crystal, space group, case, theory, result
yttrium indium oxide Y3InO6, R-3, point defect H_i, "the study of a defect (r²SCAN, against HSE06's band edges)", ΔEf of the defect at midgap under optimal growth conditions for its formation 0.86 eV
brookite TiO2, Pbca, point defect F_i, "the study of a defect (r²SCAN, against HSE06's band edges)", ΔEf of the defect at midgap under optimal growth conditions for its formation 2.78 eV; mid-gap formation enthalpy ΔHf of the F interstitial (Δμ_F = 0 relative to the element) 0.09 eV
lead zirconium titanium oxide Pb3ZrTi2O9, Pmm2, point defect Ga_Zr, "the study of a defect (r²SCAN, against HSE06's band edges, with one trapped carrier's self-interaction removed)", ΔEf of the defect at midgap under optimal growth conditions for its formation -0.27 eV
Al2SiTe, I-42d, point defect H_i, "the study of a defect (r²SCAN, against HSE06's band edges)", ΔEf of the defect at midgap under optimal growth conditions for its formation 1.42 eV
ZnAl2GeN4, I-42m, interstitial Cu, "the study of a defect (r²SCAN, against HSE06's band edges)", ΔEf of the defect at midgap under optimal growth conditions for its formation 4.23 eV; interstitial formation energy at mid-gap (elemental reference) 3.85 eV
Bi4As2Se3, P-3m1, point defect H_i, "the study of a defect (r²SCAN+rVV10, against HSE06's band edges)", ΔEf of the defect at midgap under optimal growth conditions for its formation 1.07 eV
silver tin selenide Ag2SnSe3, Cc, point defect H_i, "the study of a defect (r²SCAN+rVV10, against HSE06's band edges)", ΔEf of the defect at midgap under optimal growth conditions for its formation 0.99 eV
magnesium mercury sulfide MgHg2S3, Imm2, point defect Cl_S, "the study of a defect (r²SCAN+rVV10, against HSE06's band edges)", ΔEf of the defect at midgap under optimal growth conditions for its formation 0.05 eV
Bi14O20(SO4), Cm, Cr on Bi's site, "the study of a defect (r²SCAN, against HSE06's band edges)", ΔEf of the defect at midgap under optimal growth conditions for its formation 1.04 eV
InAl3Sb4, P-43m, Pd on Al's site, "the study of a defect (r²SCAN+rVV10, against HSE06's band edges)", ΔEf of the defect at midgap under optimal growth conditions for its formation 2.26 eV
M'-YTaO4, -, point defect Mo_Ta, "the study of a defect (r²SCAN, against HSE06's band edges)", ΔEf of the defect at midgap under optimal growth conditions for its formation -0.30 eV
alpha-HgS, -, point defect Ag_Hg, "the study of a defect (r²SCAN+rVV10, against HSE06's band edges)", ΔEf of the defect at midgap under optimal growth conditions for its formation 0.37 eV
K2NiF4-type Ca2GeO4, -, point defect N_O, "the study of a defect (r²SCAN, against HSE06's band edges)", ΔEf of the defect at midgap under optimal growth conditions for its formation 2.29 eV
Ag2Ga2Se3S, C2, point defect Ni_Ga, "the study of a defect (r²SCAN, against HSE06's band edges)", ΔEf of the defect at midgap under optimal growth conditions for its formation 0.67 eV
Y3BiO6, R-3, interstitial Na, "the study of a defect (r²SCAN, against HSE06's band edges)", ΔEf of the defect at midgap under optimal growth conditions for its formation 2.42 eV; mid-gap formation enthalpy ΔHf of the Na interstitial (Δμ_Na = 0 relative to the element) 0.92 eV
zirconium molybdenum oxide ZrMoO5, C2/c, point defect Mg_i, "the study of a defect (r²SCAN, against HSE06's band edges, with one trapped carrier's self-interaction removed)", ΔEf of the defect at midgap under optimal growth conditions for its formation -0.83 eV; interstitial formation energy at mid-gap (elemental reference) -5.94 eV
yttrium scandium oxide YSc3O6, Ia-3, point defect Cr_Sc, "the study of a defect (r²SCAN, against HSE06's band edges)", ΔEf of the defect at midgap under optimal growth conditions for its formation 0.96 eV
SnGe3Te4, R3m, point defect H_i, "the study of a defect (r²SCAN+rVV10, against HSE06's band edges)", ΔEf of the defect at midgap under optimal growth conditions for its formation 1.37 eV
magnesium zinc oxide Mg2ZnO3, Cmc2_1, point defect V_O, "the study of a defect (r²SCAN, against HSE06's band edges)", ΔEf of the defect at midgap under optimal growth conditions for its formation 1.75 eV
silver magnesium aluminum telluride AgMg2AlTe4, I-42m, point defect Ag_i, "the study of a defect (r²SCAN+rVV10, against HSE06's band edges, with one trapped carrier's self-interaction removed)", ΔEf of the defect at midgap under optimal growth conditions for its formation 1.08 eV; interstitial formation energy at mid-gap (elemental reference) 1.08 eV
alpha-Ge, -, point defect Al_i, "the study of a defect (r²SCAN, against HSE06's band edges)", ΔEf of the defect at midgap under optimal growth conditions for its formation 3.16 eV; interstitial formation energy at mid-gap (elemental reference) 3.16 eV
Ba3TaAs3O, Pnma, point defect Cr_Ta, "the study of a defect (r²SCAN+rVV10, against HSE06's band edges)", ΔEf of the defect at midgap under optimal growth conditions for its formation 0.99 eV; defect formation energy at mid-gap on the lowest-energy site under the most favorable growth conditions 0.99 eV
Cu2CdSiS4, Pmn21, interstitial N, "the study of a defect (r²SCAN, against HSE06's band edges)", ΔEf of the defect at midgap under optimal growth conditions for its formation 3.08 eV; interstitial formation energy at mid-gap (elemental reference) 1.93 eV
ZB InP, -, point defect Mn_In, "the study of a defect (r²SCAN, against HSE06's band edges)", ΔEf of the defect at midgap under optimal growth conditions for its formation 0.77 eV